| formula | system | theory | remark | result |
|---|---|---|---|---|
| amorphous Si3N4 with 4.3 NH2 and 4.3 NH per 100 Å² of surface | reaction NH2* + Hhfac → hfac* + NH3 (Hhfac = hexafluoroacetylacetone (enol)), A = 1.16 nm² per cell | optB88-vdW//r²SCAN+rVV10 | r2SCAN+rVV10 missed its lab check on barriers; a lower path may exist; its edge-sharing tetrahedra may be unusually reactive; one patch of a glass that a learned potential made; the slab has a lower form | activation barrier (from the adsorbed state) 0.75 eV; transition-state energy (relative to the separated reactants) -0.21 eV |
| (Zr_MoV_Te) pair in suspended monolayer 2H-MoTe2 | - | HSE06 | not checked against measurements | binding energy (positive if they attract) (between neutral defects) 0.36 eV |
| amorphous form of InGaZnO4 | O atom (bonded to 1 In and 2 Ga; 3.44 Å from the defect) at an O vacancy holding one H (charge +1; as H on metal; the missing O was bonded to 2 In and 1 Ga; nearest metals Ga at 1.9 Å, In at 2.1 Å, In at 2.7 Å, In at 3.5 Å and In at 3.6 Å) | r2SCAN | such values missed their lab check; a learned potential made the glass | quadrupole coupling C_Q of ¹⁷O 5.34 MHz; field-gradient asymmetry η 0.18 |
| adsorbed SiI3OC(CH3)(CHC(CH3)(O)) on PtSi(011) (Si termination, lattice parameters b < a < c) | - | detailed balance with unit sticking on RPBE//rev-vdW-DF2 | the same calculation in rev-vdW-DF2 missed its lab check on binding energies; a lower, chelated state may have been missed | log10 of the desorption rate constant in s⁻¹ (200 °C) 10.9; log10 of the desorption rate constant in s⁻¹ (300 °C) 12.5; log10 of the desorption rate constant in s⁻¹ (400 °C) 13.5 |
| amorphous In3GaZn2O8 capped with amorphous HfO2 | Ga atom (bonded to 5 O at 1.88 to 1.96 Å; 3.5 Å into the amorphous In3GaZn2O8 from the interface) in a stack | HSE06 ΔSCF | atoms' shifts narrowly missed their lab check; one small model of the interface | core-level Ga 2p binding-energy shift (relative to the mean line inside the amorphous In3GaZn2O8) 0.20 eV |
| C-doped tetragonal ZrO2 (P42/nmc) with 3.12% of the cation sites substituted | 0 GPa, Zr31CO64 quasirandom supercell, single configuration | HSE06 on r²SCAN+rVV10 geometries | not checked against measurements | highest filled level relative to the polar Pca21 phase's (aligned at the anions) -0.11 eV; lowest empty level relative to the polar Pca21 phase's (aligned at the anions) 0.26 eV |
| an isolated pair of neutral As atoms | lowest electronic state found, spin-unrestricted | scalar-relativistic r²SCAN | - | expectation value of S² (2 Å apart) 0.00 |
| clean m-HfO2(-111) | ligand transfer O* + NbF5 → O-NbF4* + F*, which hands F to a top Hf atom (originally bonded to 6 O), surface area of 1.31 nm² per cell | HSE06-D3(BJ)//r²SCAN+rVV10 | not checked against measurements | adsorption energy before reaction (negative if bound) -3.50 eV; reaction energy (from the separated reactants to the product) -3.43 eV; reaction energy (from the separated reactants to the product, at the best site found) -3.80 eV |